PBE0-D3(BJ)//ωB97X-D3(BJ) predicts that the gas-phase dissociative electron attachment e⁻ + SnCl2(NCMe) → SnCl(NCMe)⁻ (as loosely held pieces) + Cl (NCMe: acetonitrile) (remark: not checked against measurements) has a thermochemical threshold energy at 0 K of 2.65 eV.

PBE0-D3(BJ)//ωB97X-D3(BJ) gives the gas-phase DI process e⁻ + Mo(CO)(PH₃) → 2e⁻ + Mo(PH₃)⁺ + CO (remark: not checked against measurements; a ground state's spin is unsure; the neutral has a lower form) a thermochemical threshold energy at 0 K of 7.11 eV.

ωB97M-V//ωB97X-D3(BJ) predicts that the gas-phase DI process e⁻ + V(NH₂)₃ → 2e⁻ + V(NH₂)₂⁺ + NH₂ (remark: not checked against measurements) has a thermochemical threshold energy at 0 K of 10.36 eV.

ωB97M-V//ωB97X-D3(BJ) gives the gas-phase dissociative electron attachment e⁻ + TiFCl → TiCl⁻ + F (remark: not checked against measurements) a thermochemical threshold energy at 0 K of 5.22 eV.

ωB97M-V//ωB97X-D3(BJ) gives the dipolar dissociation (DD) channel e⁻ + Ge(SiH₃)₂ → [SiH₃]⁻ + [Ge(SiH₃)]⁺ + e⁻ (gas phase) (remark: not checked against measurements) a thermochemical threshold energy at 0 K of 8.49 eV.

CCSD(T)//ωB97X-D3(BJ) predicts that the process AlCl(SH)(g) + e⁻ → Al(SH)(g) + Cl⁺(g) + 2e⁻ (remark: not checked against measurements) has a thermochemical threshold energy at 0 K of 16.16 eV.

B2GP-PLYP-D3(BJ)//ωB97X-D3(BJ) predicts that the gas-phase ion-pair formation e⁻ + Mo(CO)4(SMe2) → Mo(CO)3(SMe2)⁻ + CO⁺ + e⁻ (remark: not checked against measurements) has a thermochemical threshold energy at 0 K of 14.68 eV.

B2GP-PLYP-D3(BJ)//ωB97X-D3(BJ) gives the gas-phase dissociative ionization e⁻ + MoCl2(PMe3)2 → MoCl2(PMe3)⁺ + PMe3 + 2 e⁻ (remark: not checked against measurements; a ground state's spin is unsure) a thermochemical threshold energy at 0 K of 8.39 eV.

ωB97M-V//ωB97X-D3(BJ) gives the gas-phase dissociative electron attachment e⁻ + SeMe(SMe) → SeMe⁻ + SMe (remark: not checked against measurements) a thermochemical threshold energy at 0 K of 0.68 eV.

PBE0-D3(BJ)//ωB97X-D3(BJ) predicts that the dissociative attachment process e + AsOF₃ → F + AsOF₂⁻ in the gas phase (remark: not checked against measurements) has a thermochemical threshold energy at 0 K of 0.22 eV.

PBE0-D3(BJ)//ωB97X-D3(BJ) gives the gas-phase dissociative electron attachment e⁻ + iPr-fmd → (CH3)2CHNCNCH(CH3)2 + H⁻ (parent molecule: the neutral radical of the N,N'-diisopropylformamidinato ligand) (remark: not checked against measurements) a thermochemical threshold energy at 0 K of 0.87 eV.

B2GP-PLYP-D3(BJ)//ωB97X-D3(BJ) gives the gas-phase dissociative electron attachment e⁻ + c-C3F6O → C2F3O (SMILES F[C]1OC1(F)F) + CF3⁻ (parent molecule: hexafluoropropylene oxide) (remark: not checked against measurements) a thermochemical threshold energy at 0 K of 2.42 eV.

PBE0-D3(BJ)//ωB97X-D3(BJ) predicts that the gas-phase ion-pair formation e⁻ + SiMe3(NHtBu) → SiMe3⁻ + NHtBu⁺ (rearranged) + e⁻ (remark: not checked against measurements) has a thermochemical threshold energy at 0 K of 8.37 eV.

PBE0-D3(BJ)//ωB97X-D3(BJ) gives the process SiCl₂(OH)₂(g) + e⁻ → SiCl(OH)₂(g) + Cl⁺(g) + 2e⁻ (remark: not checked against measurements) a thermochemical threshold energy at 0 K of 17.78 eV.

CCSD(T)//ωB97X-D3(BJ) predicts that dissociative electron capture by SnF₃(NH₂) in the gas phase giving SnF₃ + NH₂⁻ (remark: not checked against measurements) has a thermochemical threshold energy at 0 K of 2.50 eV.

r²SCAN-D4//ωB97X-D3(BJ) predicts that the gas-phase dissociative ionization e⁻ + InMe2(dmae) → InMe(dmae) + CH3⁺ + 2 e⁻ (dmae: 2-dimethylaminoethoxo) (remark: not checked against measurements) has a thermochemical threshold energy at 0 K of 12.61 eV.